DFT results

With vdW-DF-cx, we obtain for the (001) surface of SnSiO4 (space group P-421m) (11.9 Å film) an electron affinity of 5.24 eV.
Calculations on the MnCdS₂(100) surface (space group Pmn2₁, #31) (4.1 Å thick) with GGA-PBE yield an electron affinity of 4.07 eV.
Calculations on a free-standing 2D crystal of InB₂N₃ (space group R3̄c, #167) (2L) with PBE+D2 yield an electron affinity of 2.95 eV.
Calculations on the (010) surface of BaNCSCl (space group P21/m) (9.3 Å film) with HSE06@PBE yield an electron affinity of 1.17 eV.
With DFT-LDA, we obtain for the AlGaScN₃(110) surface (space group I4mm, #107) (6.5 Å thick) an electron affinity of 3.01 eV.
Calculations on a sheet of Sn2Ge2SSe3 (space group Pm) (2 layers) with GGA-PBE (remark: doubtful) yield an electron affinity of 4.02 eV.
With HSE06@PBE, we obtain for the SiGeO₄(110) surface (space group I4₁md, #109) (8.6 Å thick) an electron affinity of 4.86 eV.
In experiments on In2O3 (Ia-3), the electron affinity is 4.5 eV. With GGA-PBE, we obtain for the corundum-type indium oxide(0001) surface (space group R3̄c, #167) (9.7 Å thick) an electron affinity of 4.99 eV.
With PBEsol+D3, we obtain for a free-standing 2D crystal of Sb₂SSeTe (space group R3m, #160) (layer count 1) (remark: doubtful) an electron affinity of 4.35 eV.
When TiO2 (phase not stated) is measured, the electron affinity is 4.1 eV. Calculations on a (001) slab of TiO₂ (titanium dioxide) (space group Pnma, #62) (18.1 Å thick) with GGA-PBE yield an electron affinity of 4.08 eV.
With r²SCAN, we obtain for the (10-10) surface of CdMgO2 (space group R-3m) (3.6 Å film) an electron affinity of 4.18 eV.
With DFT-LDA, we obtain for a (010) surface slab of Zn₂MgS₃ (≈12-Å-thick layer, film plane {110} in the underlying cubic frame) an electron affinity of 3.60 eV.
With GGA-PBE, we obtain for the AlGaN₂(112̄0) surface (space group P3m1, #156) (9.4 Å thick) an electron affinity of 3.41 eV.
With DFT-LDA, we obtain for a free-standing 2D crystal of PtSnS₂Se₂ (space group P2/m, #10) (layer count 1) an electron affinity of 5.03 eV.
With GGA-PBEsol, we obtain for a (010) slab of ZnGeN₂ (zinc germanium nitride) (space group P2₁/c, #14) (9.6 Å thick) an electron affinity of 4.34 eV.
Calculations on the (100) surface of Ga3P2As (space group I-4m2) (7.8 Å film) with GGA-PBE yield an electron affinity of 4.09 eV.